crystal	symmetry	theory	calculated band gap [eV]
Na$_{2}$LiTl$_{3}$Cu$_{2}$In$_{2}$S$_{10}$	C2	hybrid DFT (HSE06)	1.09
Na$_{2}$RhF$_{6}$	P$\bar{3}$1m	hybrid DFT (HSE06)	2.35